DFT (PBEsol) gives O impurity at an interstitial site in the Σ75 asymmetric GB of fcc Cu, θ = 52.2°, (3 -4 0)/(2 -11 10) (position 50 in the MLIP stability order of 96 sites (most stable = 1), coverage of 1.04 solute atoms per nm²) (remark: not checked against measurements) a segregation energy E_seg, referenced to the lowest-energy site in bulk Cu (negative means segregation is favorable) of -0.81 eV.